| Formula | Symmetry | Case | Theory | Remark | Result |
|---|---|---|---|---|---|
| InSnCrF6 | P3, #143 | sheet, 1 layer | LDA+U | - | maximum local spin moment 2.823 μ_B |
| ScNi4Pt | Cmmm, #65 | - | PBEsol | doubtful: the cell and its end members may not have kept one structure | ScNi5–ScPt5 mixing energy (P6/mmm endmembers as reference) -63.02 meV atom⁻¹ |
| Pt3TeS2Se3 | P3m1 | neutral Se interstitial, 36-atom cell, from the pure elements | LDA | doubtful: it includes the strain energy of another functional's geometry | defect formation energy 0.85 eV |
| NaAgIn2Te4 | I-42m | (100) surface, 12.8 Å film | PBEsol | - | IP 4.73 eV |
| Co2Cu2Ni | C2/m, #12 | - | PET-OMat-S (machine-learned potential) | - | vt (polycrystal) 2.810 km s⁻¹; θD^el 418.7 K |
| VCr | Imma, #74 | - | PBEsol | - | DOS within ~0.2 eV of EF 0.797 states/eV per atom; Fermi velocity averaged over the Fermi surface 4.235 10⁵ m/s |
| CrPtPd6 | P4/mmm, #123 | neutral Pd vacancy (V_Pd) (site 1 of 2), 32-atom cell, from the pure elements | r²SCAN+rVV10 | doubtful: it includes the strain energy of another functional's geometry | defect formation energy 1.57 eV |
| Ti7FeIn4N4 | P-3m1 | middle pair | PBEsol | - | DOS within ~0.4 eV of EF 0.576 states/eV per atom; spin polarization around the Fermi energy -20.20 %; total magnetic moment per cell 4.288 μ_B; maximum local spin moment 1.971 μ_B |
| TaNb2Si2 | P4/mbm | (100) surface, 10.0 Å film | HSE06 | - | theoretical VBM–CBM gap 0.00 eV |
| Hf2Pt9Ga | P4/mmm, #123 | neutral antisite Ga on the Pt sublattice (Ga_Pt) (site 3 of 4), 24-atom cell | rMGGAC | - | DOS within ~0.4 eV of EF 0.306 states/eV per atom |
| Ti2NiAs | P21/m, #11 | (100) surface plane, 9.3 Å film | r²SCAN+rVV10 | - | WF 4.22 eV |
| La2AsSe | Pmmn, #59 | - | PBEsol | - | DOS within ~0.4 eV of EF 0.394 states/eV per atom |
| Sr2V2O7 | C2/m, #12 | (110) surface plane, 5.9 Å film | LDA+U | - | IP 6.14 eV |
| As14In2Te19 | P1, #1 | far pair | r²SCAN+D3(BJ) | - | theoretical HOMO-LUMO gap 0.000 eV |
| CuZn3Ga | Cmcm | (010) surface, 11.5 Å film | PBEsol | doubtful | DOS within ~0.2 eV of EF 0.331 states/eV per atom |
| Cd4S3Te | R3m | (11-20) surface, 4.2 Å film | BLYP+D3 | doubtful: it includes the strain energy of another functional's geometry | surface energy σ 0.52 J/m2 |
| AuAg5 | P4/mmm, #123 | (110) surface plane, 8.2 Å film | r2SCAN | - | surface energy σ 1.04 J/m2 |
| YSc5N6 | P4/mmm, #123 | Pb substitutional on Sc (Pb_Sc) (site 2 of 3), 1 in 20 | PBEsol | - | ΔE_sub 6.74 eV |
| B2 WMo | Pm-3m, #221 | Nb substitutional on W (Nb_W), 25% Nb | LDA | - | DOS within ~0.4 eV of EF 0.523 states/eV per atom |
| ZrSn2Se6 | P-31m | sheet, 2 layers | r²SCAN+D3(BJ) | - | IP 6.37 eV |
| Pd8CuAuIn6 | I4/mmm, #139 | - | OFR2 | - | theoretical VBM–CBM gap 0.00 eV |
| TaZn3 | P63/mmc, #194 | (10-11) surface plane, 9.4 Å film | PBEsol | - | surface energy σ 2.34 J/m2 |
| Zr4VC2N3 | Imm2, #44 | neutral Zr vacancy (Vac_Zr) (site 4 of 4), 30-atom cell | PBEsol+DMFT | - | max. long-lived d moment (PM state) 0.370 μ_B; largest instantaneous d-shell magnetic moment 1.811 μ_B |
| B2AsP | P-4m2, #115 | - | optB88-vdW | - | volume 12.8 Å3/atom |